Crystal  Space group  Method  Remark  Result  observed
iron disilicide (FeSi2)  P4/mmm, #123  r2SCAN  -  highest phonon frequency 557 cm-1; mean phonon frequency 304 cm-1; Debye temperature of the mean phonon frequency 583 K; widest phonon gap 82 cm-1; zero point energy 56.5 meV/atom; isochoric specific heat at 298 K 0.554 J/(g K)  FeSi2 (Cmce): Debye temperature = 630 K (0 K, calorimetric, heat capacity)
MgCoPdO4  Imma  r2SCAN+U  may be too low, without LO-TO splitting  highest phonon frequency 658 cm-1  -